DFT results

PBE predicts that w-BN (P6_3mc) (+3% strain applied along the [11-20] axis) has a mean electronic relative permittivity of 4.624. Experiment gives unstrained BN (cubic) an electronic permittivity of 4.5 (polycrystal, 298 K, hot-pressed compact of crystallites, infrared reflectivity oscillator analysis).

PBEsol gives CdZn3Te4 (Cm) (remark: doubtful) a mean electronic relative permittivity of 8.851 and a long-wavelength refractive index (mean over directions) of 2.975.

PBEsol predicts that K2BiSbTe4 (C2/m) (remark: doubtful) has a mean electronic relative permittivity of 12.56 and a long-wavelength refractive index (mean over directions) of 3.544.

LDA predicts that Mg3ZnO4 (P4/mmm) has a mean electronic relative permittivity of 3.708.

PBE gives InAlN2 (P3m1) (+1% biaxial strain in the (0001) plane) (remark: doubtful) a mean electronic relative permittivity of 6.409 and a long-wavelength refractive index (mean over directions) of 2.532.

PBEsol gives cubic BaTiO3 (Pm-3m) a mean electronic relative permittivity of 6.716, a long-wavelength refractive index (mean over directions) of 2.592 and a birefringence (extraordinary less ordinary index) of 0.000. Experimentally, BaTiO3 (Pm-3m) has a refractive index of 2.4 (cubic perovskite, single crystal, paraelectric phase). Experimentally, BaTiO3 (P4mm) has an electronic permittivity of 5.76 (approximate, square of visible refractive index 2.4). Experimentally, BaTiO3 (phase not stated) has a size of the birefringence of 0.061 (single crystal, at 546 nm, melt-grown, ferroelectric phase).

r2SCAN+D3(BJ) predicts that Janus SnSSe (P3m1) ((0001) in-plane biaxial strain of +2.4%) (remark: doubtful) has a mean electronic relative permittivity of 9.594.

PBEsol gives CdGeO3 (R-3c) (+2% biaxial strain in the (0001) plane) (remark: doubtful) a mean electronic relative permittivity of 5.532 and a long-wavelength refractive index (mean over directions) of 2.352.